body-centered cubic W, interstitial O (O_{i}) diffusion, path: the lowest for long-range travel / r²SCAN (remark: the same calculation in PBEsol missed its lab check) / migration volume (positive if pressure raises the barrier): -0.5 Å3 / minimum ∂E_m/∂ε_biax over orientations, (110) plane, tensile strain positive: -147 meV/% / dE_m/dε for in-plane biaxial strain, (110) plane (ε > 0 in tension, max. over orientations): 60 meV/% / minimum strain derivative of the migration barrier over orientations, uniaxial stress along [100] (tensile strain positive): -126 meV/% / largest (most positive) strain coefficient of the migration energy among orientations, under uniaxial tension along [100]: 70 meV/%
monoclinic HfO2, vacancy-mediated Nb diffusion on the Hf sublattice, path: the lowest for long-range travel along one line, charge -3 / GGA-PBEsol (remark: a rival form or path lies close; not checked against measurements) / migration volume (positive if pressure raises the barrier): 5.6 Å3 / rate of change of the diffusion barrier with equibiaxial tensile strain in the (001) plane: -10 meV/% / change in migration barrier per unit tensile strain, uniaxial stress along [100]: -71 meV/%
diamond cubic Si, interstitial Mg (Mg_{i}) diffusion, path: the lowest for long-range travel, charge +2 / HSE (remark: the same calculation in r2SCAN missed its lab check) / migration volume (positive if pressure raises the barrier): 4.5 Å3 / rate of change of the diffusion barrier with equibiaxial tensile strain in the (001) plane: -34 meV/% / minimum strain derivative of the migration barrier over orientations, uniaxial stress along [110] (tensile strain positive): -41 meV/% / largest (most positive) strain coefficient of the migration energy among orientations, under uniaxial tension along [110]: 9 meV/%
wurtzite AlN, interstitial Zn (Zn_{i}) diffusion, path: the lowest for long-range travel within one plane, charge 0 / r²SCAN (remark: a rival form or path lies close; not checked against measurements) / migration volume (positive if pressure raises the barrier): 1.5 Å3 / rate of change of the diffusion barrier with equibiaxial tensile strain in the (001) plane: 22 meV/% / minimum strain derivative of the migration barrier over orientations, uniaxial stress along [100] (tensile strain positive): -2 meV/% / largest (most positive) strain coefficient of the migration energy among orientations, under uniaxial tension along [100]: 27 meV/%
MnP-type NiSi, vacancy-mediated Sn diffusion on the Ni sublattice, path: the lowest for long-range travel along one line / r²SCAN (remark: a rival form or path lies close; not checked against measurements) / migration volume (positive if pressure raises the barrier): 4.6 Å3 / rate of change of the diffusion barrier with equibiaxial tensile strain in the (001) plane: -151 meV/% / change in migration barrier per unit tensile strain, uniaxial stress along [100]: -101 meV/%
zinc-blende GaAs [F-43m], Zr migration by the vacancy mechanism, path: the lowest for long-range travel, on Ga's site, paired with a vacancy of Ga, charge -2 / HSE (remark: a rival form or path lies close; the same calculation in r2SCAN missed its lab check) / migration volume (positive if pressure raises the barrier): 8.5 Å3 / minimum ∂E_m/∂ε_biax over orientations, (001) plane, tensile strain positive: -93 meV/% / dE_m/dε for in-plane biaxial strain, (001) plane (ε > 0 in tension, max. over orientations): 8 meV/% / minimum strain derivative of the migration barrier over orientations, uniaxial stress along [110] (tensile strain positive): -59 meV/% / largest (most positive) strain coefficient of the migration energy among orientations, under uniaxial tension along [110]: 31 meV/%
beta-Ga2O3 [C2/m], vacancy-mediated Al diffusion on the Ga sublattice, path: the lowest for long-range travel along one line, charge -3 / HSE (remark: depends on the cell's size; a rival form or path lies close; not checked against measurements) / migration volume (positive if pressure raises the barrier): 6.5 Å3 / rate of change of the diffusion barrier with equibiaxial tensile strain in the (001) plane: -79 meV/% / change in migration barrier per unit tensile strain, uniaxial stress along [100]: 86 meV/%
β-CSi, interstitial Cl (Cl_{i}) diffusion, path: the lowest for long-range travel, charge +1 / GGA-PBEsol (remark: a rival form or path lies close; not checked against measurements) / migration volume (positive if pressure raises the barrier): 1.2 Å3 / minimum ∂E_m/∂ε_biax over orientations, (001) plane, tensile strain positive: -53 meV/% / dE_m/dε for in-plane biaxial strain, (001) plane (ε > 0 in tension, max. over orientations): 43 meV/% / minimum strain derivative of the migration barrier over orientations, uniaxial stress along [110] (tensile strain positive): -74 meV/% / largest (most positive) strain coefficient of the migration energy among orientations, under uniaxial tension along [110]: 120 meV/%
diamond-cubic Ge, interstitial Ag (Ag_{i}) diffusion, path: the lowest for long-range travel, charge +1 / r²SCAN (remark: this method missed its lab check) / migration volume (positive if pressure raises the barrier): 3.3 Å3 / rate of change of the diffusion barrier with equibiaxial tensile strain in the (001) plane: -19 meV/% / minimum strain derivative of the migration barrier over orientations, uniaxial stress along [110] (tensile strain positive): -25 meV/% / largest (most positive) strain coefficient of the migration energy among orientations, under uniaxial tension along [110]: 6 meV/%
zinc blende Si0.5Ge0.5 [F-43m], interstitial Co (Co_{i}) diffusion, an ordered alloy, path: the lowest for long-range travel, charge +1 / r²SCAN (remark: a rival form or path lies close; not checked against measurements) / migration volume (positive if pressure raises the barrier): 4.0 Å3 / minimum ∂E_m/∂ε_biax over orientations, (001) plane, tensile strain positive: -37 meV/% / dE_m/dε for in-plane biaxial strain, (001) plane (ε > 0 in tension, max. over orientations): -21 meV/% / minimum strain derivative of the migration barrier over orientations, uniaxial stress along [110] (tensile strain positive): -28 meV/% / largest (most positive) strain coefficient of the migration energy among orientations, under uniaxial tension along [110]: -6 meV/%
ordered Hf0.5Zr0.5O2 [Pc], interstitial B (B_{i}) diffusion, an ordered alloy, path: the lowest for long-range travel along one line, charge +3 / GGA-PBEsol (remark: a rival form or path lies close; not checked against measurements) / migration volume (positive if pressure raises the barrier): -0.7 Å3 / rate of change of the diffusion barrier with equibiaxial tensile strain in the (001) plane: -20 meV/% / change in migration barrier per unit tensile strain, uniaxial stress along [100]: -6 meV/%
MgO [Fm-3m], Cl migration by the vacancy mechanism, path: the lowest for long-range travel, on O's site, paired with a vacancy of O, charge +3 / HSE (remark: a rival form or path lies close; an unconfirmed saddle; not checked against measurements) / migration volume (positive if pressure raises the barrier): 4.8 Å3 / minimum ∂E_m/∂ε_biax over orientations, (001) plane, tensile strain positive: -116 meV/% / dE_m/dε for in-plane biaxial strain, (001) plane (ε > 0 in tension, max. over orientations): -44 meV/% / minimum strain derivative of the migration barrier over orientations, uniaxial stress along [110] (tensile strain positive): -167 meV/% / largest (most positive) strain coefficient of the migration energy among orientations, under uniaxial tension along [110]: 56 meV/%
C [Fd-3m], Ag migration by the interstitial mechanism, path: the lowest for long-range travel, charge +1 / HSE (remark: the same calculation in r2SCAN missed its lab check) / migration volume (positive if pressure raises the barrier): -0.5 Å3 / rate of change of the diffusion barrier with equibiaxial tensile strain in the (001) plane: 26 meV/% / minimum strain derivative of the migration barrier over orientations, uniaxial stress along [110] (tensile strain positive): -276 meV/% / largest (most positive) strain coefficient of the migration energy among orientations, under uniaxial tension along [110]: 284 meV/%
B4 OZn, interstitial C (C_{i}) diffusion, path: the lowest for long-range travel within one plane, charge +2 / HSE (remark: a rival form or path lies close; not checked against measurements) / migration volume (positive if pressure raises the barrier): -2.6 Å3 / rate of change of the diffusion barrier with equibiaxial tensile strain in the (001) plane: 69 meV/% / minimum strain derivative of the migration barrier over orientations, uniaxial stress along [100] (tensile strain positive): -15 meV/% / largest (most positive) strain coefficient of the migration energy among orientations, under uniaxial tension along [100]: 76 meV/%
α-Ti, vacancy-mediated W diffusion on the Ti sublattice, path: the lowest for long-range travel within one plane / RPBE (remark: a rival form or path lies close; the same calculation in PBEsol missed its lab check) / migration volume (positive if pressure raises the barrier): -1.5 Å3 / rate of change of the diffusion barrier with equibiaxial tensile strain in the (001) plane: -29 meV/% / minimum strain derivative of the migration barrier over orientations, uniaxial stress along [100] (tensile strain positive): -58 meV/% / largest (most positive) strain coefficient of the migration energy among orientations, under uniaxial tension along [100]: 56 meV/%
Rh [Fm-3m], Pt migration by the vacancy mechanism, path: the lowest for long-range travel, on Rh's site, paired with a vacancy of Rh / RPBE (remark: a rival form or path lies close; the same calculation in PBEsol missed its lab check) / migration volume (positive if pressure raises the barrier): 3.2 Å3 / minimum ∂E_m/∂ε_biax over orientations, (111) plane, tensile strain positive: -83 meV/% / dE_m/dε for in-plane biaxial strain, (111) plane (ε > 0 in tension, max. over orientations): -57 meV/% / minimum strain derivative of the migration barrier over orientations, uniaxial stress along [100] (tensile strain positive): -121 meV/% / largest (most positive) strain coefficient of the migration energy among orientations, under uniaxial tension along [100]: 32 meV/%
hexagonal La2O3, interstitial C (C_{i}) diffusion, path: the lowest for long-range travel within one plane, charge -2 / r²SCAN (remark: a rival form or path lies close; not checked against measurements) / migration volume (positive if pressure raises the barrier): 4.8 Å3 / rate of change of the diffusion barrier with equibiaxial tensile strain in the (001) plane: 135 meV/% / minimum strain derivative of the migration barrier over orientations, uniaxial stress along [100] (tensile strain positive): -42 meV/% / largest (most positive) strain coefficient of the migration energy among orientations, under uniaxial tension along [100]: 60 meV/%
hcp Ru, vacancy-mediated Ga diffusion on the Ru sublattice, path: the lowest for long-range travel / RPBE (remark: a rival form or path lies close; the same calculation in PBEsol missed its lab check) / migration volume (positive if pressure raises the barrier): 2.2 Å3 / rate of change of the diffusion barrier with equibiaxial tensile strain in the (001) plane: -65 meV/% / minimum strain derivative of the migration barrier over orientations, uniaxial stress along [100] (tensile strain positive): -58 meV/% / largest (most positive) strain coefficient of the migration energy among orientations, under uniaxial tension along [100]: 43 meV/%
Mo [Im-3m], Ag migration by the vacancy mechanism, path: the lowest for long-range travel, on Mo's site, paired with a vacancy of Mo / RPBE (remark: the same calculation in PBEsol missed its lab check) / migration volume (positive if pressure raises the barrier): 0.4 Å3 / minimum ∂E_m/∂ε_biax over orientations, (110) plane, tensile strain positive: -56 meV/% / dE_m/dε for in-plane biaxial strain, (110) plane (ε > 0 in tension, max. over orientations): 54 meV/% / minimum strain derivative of the migration barrier over orientations, uniaxial stress along [100] (tensile strain positive): -8 meV/% / largest (most positive) strain coefficient of the migration energy among orientations, under uniaxial tension along [100]: 5 meV/%
fcc Ag, vacancy-mediated Si diffusion on the Ag sublattice, path: the lowest for long-range travel / RPBE (remark: a rival form or path lies close; the same calculation in PBEsol missed its lab check) / migration volume (positive if pressure raises the barrier): 3.3 Å3 / minimum ∂E_m/∂ε_biax over orientations, (111) plane, tensile strain positive: -27 meV/% / dE_m/dε for in-plane biaxial strain, (111) plane (ε > 0 in tension, max. over orientations): -8 meV/% / minimum strain derivative of the migration barrier over orientations, uniaxial stress along [100] (tensile strain positive): -22 meV/% / largest (most positive) strain coefficient of the migration energy among orientations, under uniaxial tension along [100]: 7 meV/%
CuAu-I ordered InGaAs2 [P-4m2], Sb migration by the vacancy mechanism, an ordered alloy, path: the lowest for long-range travel, on As's site, paired with a vacancy of As, charge +1 / GGA-PBEsol (remark: a rival form or path lies close; not checked against measurements) / migration volume (positive if pressure raises the barrier): -2.2 Å3 / rate of change of the diffusion barrier with equibiaxial tensile strain in the (001) plane: 81 meV/% / min. dE_m/dε over orientations (uniaxial stress ∥ [100], tetragonal cell, tensile ε > 0): -4 meV/% / highest slope of migration energy versus tensile strain among orientations, uniaxial stress along [100] (tetragonal axes): 79 meV/%
rutile GeO2 [P4_2/mnm], vacancy-mediated Ti diffusion on the Ge sublattice, path: the lowest for long-range travel along one line, charge -4 / r²SCAN (remark: a rival form or path lies close; not checked against measurements) / migration volume (positive if pressure raises the barrier): 2.8 Å3 / rate of change of the diffusion barrier with equibiaxial tensile strain in the (001) plane: -40 meV/% / minimum strain derivative of the migration barrier over orientations, uniaxial stress along [100] (tensile strain positive): -129 meV/% / largest (most positive) strain coefficient of the migration energy among orientations, under uniaxial tension along [100]: 108 meV/%
rock-salt TiN [Fm-3m], Re migration by the vacancy mechanism, path: the lowest for long-range travel, on Ti's site, paired with a vacancy of Ti / RPBE (remark: a rival form or path lies close; not checked against measurements) / migration volume (positive if pressure raises the barrier): 8.2 Å3 / minimum ∂E_m/∂ε_biax over orientations, (001) plane, tensile strain positive: -332 meV/% / dE_m/dε for in-plane biaxial strain, (001) plane (ε > 0 in tension, max. over orientations): -143 meV/% / minimum strain derivative of the migration barrier over orientations, uniaxial stress along [100] (tensile strain positive): -135 meV/% / largest (most positive) strain coefficient of the migration energy among orientations, under uniaxial tension along [100]: 19 meV/%
α-BeO, interstitial F (F_{i}) diffusion, path: the lowest for long-range travel within one plane, charge -1 / r²SCAN (remark: a rival form or path lies close; not checked against measurements) / migration volume (positive if pressure raises the barrier): 1.7 Å3 / rate of change of the diffusion barrier with equibiaxial tensile strain in the (001) plane: 83 meV/% / minimum strain derivative of the migration barrier over orientations, uniaxial stress along [100] (tensile strain positive): 31 meV/% / largest (most positive) strain coefficient of the migration energy among orientations, under uniaxial tension along [100]: 33 meV/%